According to strained cells' levels (r2SCAN, without spin-orbit coupling), Cd<sub>2</sub>CuGaTe<sub>4</sub> in I-42m has a conduction-band deformation potential of 5.8 eV.